{"formula": "aqueous cleavage of the Sn-O bond of Sn(CH3)2(OH)-OSn(OH)2CH3 (a cluster model of a tin-oxo resist) by water", "case": "3 further explicit waters, in pure water, hydrolysis", "xc": "ωB97M-V/SMD//B3LYP-D4", "remark": "this method missed its lab check; the change with temperature is unreliable; rough, as its top isn't a saddle; the metal has fewer neighbors than in many solids, so may react far more easily than its film; the metal may hold too few waters; ωB97M-V's barriers on metals are below measured ones; forms with a further bridge, which can be much lower, were left out", "Gibbs free energy of activation ΔG‡ at 80 °C for the greatest climb from the reactants or any previously reached minimum [kJ/mol]": 31.7, "log10 k (Eyring, per bond, k in s⁻¹, 80 °C, pure water)": 8.2, "Gibbs free energy of activation ΔG‡ at 160 °C for the greatest climb from the reactants or any previously reached minimum [kJ/mol]": 46.2, "log10 k (Eyring, per bond, k in s⁻¹, 160 °C, pure water)": 7.4}
{"formula": "beta-Ga2O3", "sg": "C2/m", "case": "Al on Ga's site next to a vacancy of O, on the O site with 3 Ga neighbours at a mean 1.91 Å and the Ga site with 6 O neighbours at a mean 2.00 Å, net spin 0 μB at charge +2 and 1 μB at charge +1, in a metastable form at charge +2", "xc": "HISS", "remark": "one charge is never the lowest (negative U); the pair isn't bound at some charges; this method missed its lab check", "(2+/+) CTL above the VBM [eV]": 3.89, "(2+/+) CTL below the CBM [eV]": 1.50}
{"formula": "stibnite Sb2S3", "sg": "Pnma", "case": "Sn on Sb's site, on the 4c site with 5 S neighbours at a mean 2.70 Å", "xc": "DFT-HSE06", "remark": "not checked against measurements", "(+/−) CTL above the VBM [eV]": 0.64, "(+/−) CTL below the CBM [eV]": 1.19}
{"formula": "(Zn, W) co-doped layered hexagonal AlN with 12.5% Zn and 4.17% W on the cation sites, layers held flat", "case": "stress-free, one quasi-random Al40Zn6W2N48 cell", "xc": "DFT (LDA)", "remark": "not checked against measurements", "relative energy with respect to the wurtzite phase [meV per formula unit]": 156.4}